Computed values

formula; space group; method; formation energy [eV/atom]
F9 K2 Nb3; P-1, triclinic; r2SCAN meta-GGA; -3.03